First-principles data

Crystal; Space group; Case; Method; Remark; Result
the aqueous equilibrium [Sc(C2H6O7P2)(H2O)5]⁺ ⇌ [Sc(C2H5O7P2)(H2O)4] + H2O + H⁺; -; ligand, in any protonation state: 1-hydroxyethane-1,1-diphosphonate; ωB97M-V/SMD//B3LYP-D4 with 12 explicit outer waters; "this method missed its lab check; the method's mean absolute error on like measurements is 1.6 log units"; "acid ionization constant (pK_a) at 25 °C 3.4; standard reaction free energy ΔG° at 25 °C 19.3 kJ mol⁻¹"
Si3Ge (P-4m2) doped with boron to 1.9×10²⁰ cm⁻³ (0.521% of the silicon sites); -; ordered alloy, supercell with periodic neutral dopants, site neighbouring 4 Si, lattice constants from r2SCAN for the undoped host, -42m site, no spin-orbit; TASK on r2SCAN geometries; "the same calculation in HSE06 missed its lab check; another form is close in energy, and other methods may prefer it"; "hole optical mass 0.287 m0; bare plasma energy 0.952 eV"
indium gallium oxide (amorphous, 1 In per 1 Ga); -; "O atom (of a hydroxyl; neighbours In at 2.14 Å (which has 5 O), In at 2.19 Å (5 O), In at 2.34 Å (5 O); H at 1.020 Å; 1.02 Å from the defect) at interstitial H (charge -1; as a hydroxyl; nearest metals Ga at 2.5 Å, In at 2.5 Å, In at 2.7 Å, In at 2.7 Å and In at 2.8 Å)"; r2SCAN ΔSCF; "a learned potential made the glass; it may ionize in a larger cell; metals trap two of the electrons, and in HSE06 such forms are almost never as stable as charge +1; includes a lasting rearrangement of the glass; without the cell's charged background, about 0.2 eV higher per unit of positive charge"; O 1s core-level shift (CLS) from the mean O binding energy in the pristine film 1.00 eV
Mo3Si; Pm-3n; Ti on Si's site, rich limits set by the pure elements or spontaneous vacancies, ignoring other compounds; PBEsol on r2SCAN geometries; not checked against measurements; "defect formation energy of dissolved Ti, Mo-rich chemical potentials, bulk Ti reference -0.06 eV; defect formation energy of dissolved Ti, Si-rich chemical potentials, bulk Ti reference 1.42 eV"
gaseous Ir(C2H5)(hfac)I(CO); -; hfac: hexafluoroacetylacetonate; ωB97X-D3(BJ); -; dipole moment 2.83 D
Ni(CO) adsorbed on Al/Ni-terminated NiAl(110) precovered with 4.3 Al(CH3) per nm²; -; 0.94 nm² cell; RPBE//rev-vdW-DF2; the same calculation in rev-vdW-DF2 missed its lab check on clean surfaces; "formation energy taking Ni(s), CH4(g), H2O(g) and H2(g) as the reference states 0.71 eV; change in adsorbate binding energy from the clean surface (positive = weakened, negative = strengthened) -1.40 eV"
aqueous conversion of [Ru(C2H7NO)(OH)(H2O)4]⁺ (octahedral, singlet, ligand bound by 1 amine N, protonated at alcohol O) to [Ru(C2H7NO)(OH)(H2O)3]⁺ (octahedral, singlet, ligand bound by 1 alcohol OH and 1 amine N, protonated at coordinated alcohol O); -; "balanced by liquid water; ligand, in any protonation state: ethanolamine"; ωB97M-V/SMD//B3LYP-D4 with no outer waters; not checked against measurements; standard Gibbs energy change at 25 °C -6.1 kJ mol⁻¹
amorphous hydrogenated silicon-rich nitride (SiN:H) with 13 atomic percent hydrogen (simulation cell Si52N56H16); -; reaction Si-N + HBr → Si-Br + H-N of one molecule with one Si-N bond, at one 1.78 Å bond selected for its low-energy transition state, attacked Si coordinated to 3 N and 1 Si, leaving N to 3 Si at 103° and 113° to that bond; r2SCAN on r2SCAN+rVV10 geometries; "barely checked against measurements; the glass is a bond-switching model; probably about 0.2 eV too low, to judge by coupled cluster on molecules; the attacked bond doesn't fully break"; TS energy (relative to the isolated molecule and bare glass) 0.10 eV